Simulation summary

## α-Al2O3 [R-3c], Sc on Al's site, with the pure elements as reservoirs
rev-vdW-DF2 with HSE06 band edges results
remark: not checked against measurements
formation energy with the Fermi level at midgap: -0.22 eV
q minimizing the formation energy E_f(q) at E_F = E_g/2 above the VBM: 0.00 e

## the gas-phase dissociative electron attachment e⁻ + ZnF(NH2) → ZnF + NH2⁻
r²SCAN-D4//ωB97X-D3(BJ) results
remark: not checked against measurements
thermochemical threshold at 0 K: 2.82 eV

## delta-Ni5Ga3, a < b setting
RPBE + Boltzmann transport results
remark: the same calculation in r2SCAN missed its lab check
λ_a at 295 K, electron mean free path from (ρλ)_a/ρ_ph,a: 8.29 nm
electron mean free path λ along b at 295 K, from the ρλ product and the phonon-limited resistivity: 8.37 nm
electron mean free path λ along c at 295 K, from the ρλ product and the phonon-limited resistivity: 8.23 nm
λ_e along a (current-weighted, T = 295 K): 9.46 nm
current-weighted electron mean free path along the b axis at 295 K: 9.49 nm
current-weighted electron MFP along c at 295 K: 9.06 nm

## aqueous conversion of [RuO3(OH)(H2O)]⁻ (trigonal bipyramidal, triplet) to [RuO2(OH)3]⁻ (trigonal bipyramidal, singlet), mass-balanced with liquid-phase water
r²SCAN-D4/SMD//B3LYP-D4 with no outer waters results
remark: not checked against measurements
ΔG° at 25 °C: 13.0 kJ mol⁻¹